When the (110) surface of CuAlO2 (space group Pna21) is calculated with r2SCAN, the E_vac − E_VBM is 4.9 eV.
When tetragonal RbSc2ThTe2 (space group P4/mmm, tetragonal) is calculated with r2SCAN, the volume is 29 A^3/atom.